Computed values

At the r2SCAN level, monoclinic Nb<sub>10</sub>C<sub>7</sub> (C2/m, no. 12) shows a phonon-limited resistivity at room temperature along the most conductive direction (r2SCAN) of 59.30 μΩ·cm.